Computed values

With r2SCAN, we obtain for an O atom (bonded to 1 In and 3 Zn; 3.69 Å from the defect) at interstitial H (charge -1; as H on metal; nearest metals Zn at 1.7 Å, In at 1.8 Å, Zn at 2.5 Å, In at 2.8 Å and Zn at 3.3 Å) in non-crystalline In-Zn oxide of metal composition In:Zn = 1:1 (remark: not checked against measurements; a learned potential made the glass; usually not the lowest form at this charge; without the cell's charged background, about 0.2 eV higher per unit of positive charge; with the core hole its sign may differ) an O 1s binding energy shift in the initial-state approximation, relative to the O mean in the pristine film of 0.26 eV and an initial-state O 1s core-level binding energy shift relative to the same atom in the defect-free structure of 0.12 eV.
With r2SCAN, we obtain for an O atom (bonded to 1 In and 3 Zn; 3.35 Å from the defect) at interstitial H (charge +1; as a hydroxyl; nearest metals Ga at 2.3 Å, Zn at 2.5 Å, In at 2.6 Å, Ga at 2.8 Å and Zn at 3.4 Å) in low-density amorphous structure of InGaZnO4 at 5.24 grams per cubic centimetre (remark: not checked against measurements; a learned potential made the glass; includes a lasting rearrangement of the glass; without the cell's charged background, about 0.2 eV higher per unit of positive charge; with the core hole its sign may differ) an O 1s binding energy shift in the initial-state approximation, relative to the O mean in the pristine film of 0.21 eV and an initial-state O 1s core-level binding energy shift relative to the same atom in the defect-free structure of -0.06 eV.
Calculations on an O atom (bonded to 4 Ga; 3.31 Å from the defect) at an O vacancy holding one H (charge +1; as H on metal; the missing O was bonded to 3 Ga; nearest metals Ga at 1.8 Å, Ga at 1.9 Å, Ga at 2.4 Å, Ga at 3.3 Å and Ga at 3.6 Å) in Ga2O3 in the amorphous state with r2SCAN (remark: not checked against measurements; a learned potential made the glass; without the cell's charged background, about 0.2 eV higher per unit of positive charge; with the core hole its sign may differ) yield an O 1s binding energy shift in the initial-state approximation, relative to the O mean in the pristine film of -0.25 eV and an initial-state O 1s core-level binding energy shift relative to the same atom in the defect-free structure of 0.18 eV.
With r2SCAN, we obtain for an O atom (neighbours Zn at 1.91 Å (which has 4 O), In at 2.10 Å (6 O), In at 2.14 Å (5 O); 2.8 Å from the defect) at interstitial H (charge -1; as H on metal; nearest metals Zn at 1.7 Å, In at 1.9 Å, Zn at 2.3 Å, In at 2.7 Å and In at 3.3 Å) in amorphous phase of In-Ga-Zn-O with 3:1:1 cation stoichiometry (remark: not checked against measurements; a learned potential made the glass; usually not the lowest form at this charge; includes a lasting rearrangement of the glass; without the cell's charged background, about 0.2 eV higher per unit of positive charge; with the core hole its sign may differ) an O 1s binding energy shift in the initial-state approximation, relative to the O mean in the pristine film of -0.70 eV and an initial-state O 1s core-level binding energy shift relative to the same atom in the defect-free structure of -0.26 eV.
Calculations on an O atom (bonded to 2 In and 2 Zn; 3.16 Å from the defect) at an O vacancy holding one H (charge +1; as H on metal; the missing O was bonded to 1 In and 3 Zn; nearest metals Zn at 1.9 Å, Zn at 1.9 Å, Zn at 2.5 Å, In at 2.7 Å and In at 3.3 Å) in non-crystalline In-Zn oxide of metal composition In:Zn = 1:3 with r2SCAN (remark: not checked against measurements; a learned potential made the glass; the structure isn't a minimum in HSE06; without the cell's charged background, about 0.2 eV higher per unit of positive charge; with the core hole its sign may differ) yield an O 1s binding energy shift in the initial-state approximation, relative to the O mean in the pristine film of -0.05 eV and an initial-state O 1s core-level binding energy shift relative to the same atom in the defect-free structure of 0.08 eV.
Calculations on an O atom (bonded to 1 In, 1 Ga and 2 Zn; 2.37 Å from the defect) at an O vacancy (charge 0; the missing O was bonded to 3 In and 1 Zn; nearest metals Zn at 1.6 Å, In at 1.9 Å, In at 2.5 Å, In at 2.9 Å and In at 3.1 Å) in amorphous In-Ga-Zn oxide (In:Ga:Zn = 3:1:2) with r2SCAN (remark: not checked against measurements; a learned potential made the glass; it may ionize in a larger cell; with the core hole its sign may differ) yield an O 1s binding energy shift in the initial-state approximation, relative to the O mean in the pristine film of 0.63 eV and an initial-state O 1s core-level binding energy shift relative to the same atom in the defect-free structure of 0.14 eV.
With r2SCAN, we obtain for an O atom (bonded to 2 In and 1 Ga; 3.87 Å from the defect) at an O vacancy holding one H (charge +1; as H on metal; the missing O was bonded to 1 In, 1 Ga and 2 Zn; nearest metals Ga at 1.7 Å, Zn at 2.1 Å, In at 2.5 Å, Zn at 2.8 Å and Zn at 3.5 Å) in amorphous phase of In-Ga-Zn-O with 4:2:3 cation stoichiometry (remark: not checked against measurements; a learned potential made the glass; without the cell's charged background, about 0.2 eV higher per unit of positive charge; with the core hole its sign may differ) an O 1s binding energy shift in the initial-state approximation, relative to the O mean in the pristine film of -0.42 eV and an initial-state O 1s core-level binding energy shift relative to the same atom in the defect-free structure of -0.23 eV.
Calculations on an O atom (bonded to 2 In and 2 Ga; 2.76 Å from the defect) at an O vacancy holding one H (charge +1; as H on metal; the missing O was bonded to 1 In and 2 Ga; nearest metals Ga at 1.8 Å, In at 2.0 Å, Ga at 2.7 Å, Ga at 3.0 Å and In at 3.2 Å) in non-crystalline In-Ga oxide of metal composition In:Ga = 1:1 with r2SCAN (remark: not checked against measurements; a learned potential made the glass; without the cell's charged background, about 0.2 eV higher per unit of positive charge; with the core hole its sign may differ) yield an O 1s binding energy shift in the initial-state approximation, relative to the O mean in the pristine film of -0.14 eV and an initial-state O 1s core-level binding energy shift relative to the same atom in the defect-free structure of 0.02 eV.
With r2SCAN, we obtain for an O atom (bonded to 2 Ga and 2 Zn; 3.32 Å from the defect) at interstitial H (charge -1; as H on metal; nearest metals Ga at 1.7 Å, Ga at 1.7 Å, Ga at 2.8 Å, Ga at 3.1 Å and Zn at 3.3 Å) in amorphous phase of In-Ga-Zn-O with 2:1:1 cation stoichiometry (remark: not checked against measurements; a learned potential made the glass; usually not the lowest form at this charge; without the cell's charged background, about 0.2 eV higher per unit of positive charge; with the core hole its sign may differ) an O 1s binding energy shift in the initial-state approximation, relative to the O mean in the pristine film of 0.57 eV and an initial-state O 1s core-level binding energy shift relative to the same atom in the defect-free structure of 0.08 eV.
With r2SCAN, we obtain for an O atom (bonded to 1 In and 2 Ga; 2.60 Å from the defect) at interstitial H (charge +1; as a hydroxyl; nearest metals Ga at 2.4 Å, Zn at 2.5 Å, Ga at 3.2 Å, In at 3.3 Å and In at 3.6 Å) in amorphous phase of In-Ga-Zn-O with 1:1:2 cation stoichiometry (remark: not checked against measurements; a learned potential made the glass; without the cell's charged background, about 0.2 eV higher per unit of positive charge; with the core hole its sign may differ) an O 1s binding energy shift in the initial-state approximation, relative to the O mean in the pristine film of 0.92 eV and an initial-state O 1s core-level binding energy shift relative to the same atom in the defect-free structure of 0.14 eV.
With r2SCAN, we obtain for an O atom (bonded to 3 In; 2.93 Å from the defect) at an O vacancy holding one H (charge +1; as H on metal; the missing O was bonded to 3 In; nearest metals In at 2.2 Å, In at 2.2 Å, In at 2.3 Å, In at 3.8 Å and In at 3.8 Å) in In2O3 in the amorphous state (remark: not checked against measurements; a learned potential made the glass; without the cell's charged background, about 0.2 eV higher per unit of positive charge; with the core hole its sign may differ) an O 1s binding energy shift in the initial-state approximation, relative to the O mean in the pristine film of 0.11 eV and an initial-state O 1s core-level binding energy shift relative to the same atom in the defect-free structure of 0.13 eV.
With r2SCAN, we obtain for an O atom (bonded to 3 In and 1 Zn; 2.40 Å from the defect) at an O vacancy (charge +2; the missing O was bonded to 3 In; nearest metals In at 2.3 Å, In at 2.6 Å, In at 2.6 Å, Zn at 2.9 Å and In at 2.9 Å) in amorphous phase of In-Ga-Zn-O with 5:1:3 cation stoichiometry (remark: not checked against measurements; a learned potential made the glass; without the cell's charged background, about 0.2 eV higher per unit of positive charge; with the core hole its sign may differ) an O 1s binding energy shift in the initial-state approximation, relative to the O mean in the pristine film of 0.27 eV and an initial-state O 1s core-level binding energy shift relative to the same atom in the defect-free structure of 0.59 eV.
With r2SCAN, we obtain for an O atom (bonded to 4 In; 2.48 Å from the defect) at an O vacancy (charge +2; the missing O was bonded to 4 In; nearest metals In at 1.8 Å, In at 2.2 Å, In at 2.2 Å, In at 2.8 Å and In at 3.6 Å) in amorphous phase of In-Ga-Zn-O with 5:1:6 cation stoichiometry (remark: not checked against measurements; a learned potential made the glass; includes a lasting rearrangement of the glass; without the cell's charged background, about 0.2 eV higher per unit of positive charge; with the core hole its sign may differ) an O 1s binding energy shift in the initial-state approximation, relative to the O mean in the pristine film of 0.34 eV and an initial-state O 1s core-level binding energy shift relative to the same atom in the defect-free structure of 0.26 eV.
Calculations on an O atom (bonded to 2 In and 2 Zn; 2.70 Å from the defect) at interstitial H (charge -1; as H on metal; nearest metals Zn at 1.8 Å, In at 1.9 Å, Zn at 2.4 Å, In at 3.3 Å and Zn at 3.4 Å) in amorphous phase of In-Ga-Zn-O with 2:1:2 cation stoichiometry with r2SCAN (remark: not checked against measurements; a learned potential made the glass; usually not the lowest form at this charge; without the cell's charged background, about 0.2 eV higher per unit of positive charge; with the core hole its sign may differ) yield an O 1s binding energy shift in the initial-state approximation, relative to the O mean in the pristine film of 0.30 eV and an initial-state O 1s core-level binding energy shift relative to the same atom in the defect-free structure of -0.29 eV.
With r2SCAN, we obtain for an O atom (of a hydroxyl; neighbours Zn at 2.02 Å (which has 4 O), Zn at 2.05 Å (5 O); H at 0.971 Å; 0.97 Å from the defect) at an O vacancy holding two H (charge +2; as one H on metal and a hydroxyl; the missing O was bonded to 1 Ga and 3 Zn; nearest metals Ga at 1.9 Å, Zn at 1.9 Å, Zn at 2.1 Å, Zn at 2.8 Å and Zn at 3.3 Å) in non-crystalline Ga-Zn oxide of metal composition Ga:Zn = 1:2 (remark: not checked against measurements; a learned potential made the glass; without the cell's charged background, about 0.2 eV higher per unit of positive charge; with the core hole its sign may differ) an O 1s binding energy shift in the initial-state approximation, relative to the O mean in the pristine film of 0.28 eV and an initial-state O 1s core-level binding energy shift relative to the same atom in the defect-free structure of 0.63 eV.